Co₂Pt₂Cu (space group Imm2, #44), (110) face, 6.4 Å thick film by HISS (remark: doubtful: it includes the strain energy of another functional's geometry) => surface energy σ 1.40 J/m^2
HfCo2B2 (space group I4/mmm), (100) surface, 5.1 Å film by DFT-PBEsol => surface energy σ 3.57 J/m^2